Calculated properties

1. CaMgW2O8 [I-4]: HSE06 hybrid DFT (remark: doubtful: it includes the strain energy of another functional's geometry) mixing energy relative to CaWO4 and MgWO4 in the I41/a structure 18.20 meV/atom